Computed values

Q: What does GGA-PBEsol give for C<sub>4</sub>GeSi<sub>2</sub>Sn (Pm)?
A: The mixing enthalpy with respect to R3m SnSiC<sub>2</sub> and R3m GeSiC<sub>2</sub> is 19.53 meV/atom.